Computed values

formula; symmetry; method; formation energy [eV per atom]
CdLa3O (cadmium lanthanum oxide); Pm-3m, no. 221; DFT-HSE06; -1.36